First-principles data

With r2SCAN, we obtain for ScRhCuZn (F4̄3m) a mean Bader basin volume (Sc) of 9.9 Å³, a mean Bader basin volume (Rh) of 20.6 Å³, a mean Bader basin volume (Cu) of 15.0 Å³ and a mean Bader basin volume (Zn) of 13.4 Å³.

With r2SCAN, we obtain for MgMnIn₄S₈ (R3m) a calculated least direct gap of 0.31 eV.

Calculations on La₂FeCoSi₂ (P4̄m2) with r2SCAN yield a magnetic moment of 0.05 μB per atom.

Calculations on BaMgSn (P6₃/mmc) with HSE06 yield a calculated least direct gap of 0.35 eV and a calculated band gap with spin-orbit coupling of 0.00 eV.

Calculations on Li₂CeThSe₄ (P2/m) with r2SCAN yield a sizes of spin moments (with spin-orbit coupling, Ce) of 1.09 μB.

With r2SCAN, we obtain for TaFeRh₂ (P4/mmm) a states at the Fermi level of 0.41 per eV per atom.

Calculations on Mg₄Pd₂CuAu (R3̄m) with r2SCAN yield a states at Fermi level with spin-orbit coupling of 0.34 per eV per atom.

With r2SCAN, we obtain for CaLaIn2 (P4/mmm) a volume of 30.1 Å³ per atom.

With r2SCAN, we obtain for MgInGa₁₄ (Amm2) an interband ε2 (3 eV) of 7.2 and an interband ε2 (5 eV) of 1.7.

With r2SCAN, we obtain for YbFeOSe (P6₃mc) a volume of 17.9 Å³ per atom.

Calculations on C₁₀H₁₃O₁₁Pr (P1̄) with r²SCAN+rVV10 yield an elastic constant (C24) of 1.2 GPa, an elastic constant (C25) of 1.6 GPa, an elastic constant (C26) of 3.1 GPa, an elastic constant (C34) of 1.3 GPa, an elastic constant (C35) of 4.1 GPa and an elastic constant (C36) of 5.7 GPa.

With r2SCAN, we obtain for ZrAu₆Al (C2/m) a mean Bader basin volume (Zr) of 12.9 Å³, a mean Bader basin volume (Au) of 19.9 Å³ and a mean Bader basin volume (Al) of 8.2 Å³.

Calculations on Ca4Ir7As6 (Im-3m) with r2SCAN yield a volume of 17.1 Å³ per atom.

Calculations on Mn₃SnO₈ (R3̄m) with r²SCAN+U yield an electron mass (in the ab plane) of 1.6 m_e and an electron mass (along c) of 11 m_e.

Calculations on Hg₂SnF₆ (P1̄) with r²SCAN+rVV10 shifted to the HSE06 gap yield an onset of direct absorption at 1 per μm of 3.84 eV, a calculated onset above band gap of 0.45 eV, an onset of direct absorption at 10 per μm of 3.96 eV, a direct absorption at 589 nm of 0.00 per μm and an efficiency of an ideal solar cell 0.5 μm thick by direct absorption of 0.2 %.

Calculations on La₂RuPd (Amm2) with r2SCAN yield a calculated band gap of 0.00 eV.

Calculations on Mg₃₀FeAlO₃₂ (P4/mmm) with r²SCAN+U yield a bulk over shear modulus of 1.31, a longitudinal sound speed of 9.56 km/s, a transverse sound speed of 5.88 km/s, a mean sound speed of 6.49 km/s, a Debye temperature of 918 K and a minimum lattice thermal conductivity of 2.7 W/(m K).

With r²SCAN+rVV10, we obtain for AsTe (I4/mmm) a states at Fermi level with spin-orbit coupling of 0.31 per eV per atom.

With r2SCAN, we obtain for Sr₈Rh₂Pd (P1̄) a plasma frequency of 2.09 eV, a rms Fermi velocity of 3.52 ×10⁵ m/s, a resistivity times mean free path of 41.9 ×10⁻¹⁶ Ω m², a lowest plasma frequency of 1.90 eV, a highest plasma frequency of 2.39 eV and a resistivity times mean free path along best axis of 32.9 ×10⁻¹⁶ Ω m².

Calculations on Ta₃AlC (Cmcm) with r2SCAN yield a states at the Fermi level per eV per atom of its element (Ta 5d) of 0.48, a states at the Fermi level per eV per atom of its element (Al 3p) of 0.11 and a states at the Fermi level per eV per atom of its element (C 2p) of 0.064.

Calculations on Rb₂HgI₂F₂ (I4/mmm) with r²SCAN+rVV10 yield a quadrupole coupling size (I) of 839 MHz, a highest NQR line (I) of 252 MHz, a field gradient Vzz (F) of 6.92 ×10²¹ V/m² and a field gradient's asymmetry (F) of 0.32.

With r2SCAN, we obtain for Sr3Al2 (Cmmm) a colour CIELAB (L*) of 76, a colour CIELAB (a*) of 0.00, a colour CIELAB (b*) of -1 and a colour CIELAB (C*) of 1.

With r²SCAN+U, we obtain for NiGaRhO4 (P4122) a magnetic moment of 0.00 μB per atom.

Calculations on KMg₂MoF₈ (C2/m) with r²SCAN+U yield a magnetic moment of 0.25 μB per atom.

With r²SCAN+SOC, we obtain for NaGaH₃ (P2₁/c) a r2SCAN gap with the coupling of 3.90 eV.

With r²SCAN+rVV10, we obtain for KSnBi (P6₃mc) a formation energy of -0.35 eV per atom.

With r²SCAN+SOC, we obtain for PtGeS (P213) a valence spin splitting of 120 meV and a conduction spin splitting of 9 meV.

With r²SCAN+rVV10, we obtain for C4H12B10O4 (P-1) an electron effective mass of 2.10 electron masses.

Calculations on Mg₃ZnO₄ (Cm) with GW (G₀W₀@r²SCAN) yield a calculated least direct gap of 5.38 eV, a quasiparticle weight at valence top of 0.78, a quasiparticle weight at conduction bottom of 0.85, a calculated band gap with spin-orbit coupling of 5.37 eV and a calculated least direct gap with spin-orbit coupling of 5.37 eV.

Calculations on La₂YPd₄Ge₃ (P4̄m2) with r2SCAN yield a plasma frequency of 3.51 eV, a rms Fermi velocity of 3.67 ×10⁵ m/s, a resistivity times mean free path of 16.0 ×10⁻¹⁶ Ω m², a lowest plasma frequency of 2.79 eV, a highest plasma frequency of 3.82 eV and a resistivity times mean free path along best axis of 13.2 ×10⁻¹⁶ Ω m².

With r2SCAN, we obtain for Zr₅MoRh₄ (P4/mmm) a wavelength (dip in reflectance) of 420 nm and a reflectance (dip in reflectance) of 44 %.

With r2SCAN, we obtain for FePd5P (P4/mmm) a states at the Fermi level per eV per atom of its element (Fe 3d) of 0.72, a states at the Fermi level per eV per atom of its element (Pd 4d) of 0.12 and a states at the Fermi level per eV per atom of its element (P 3p) of 0.19.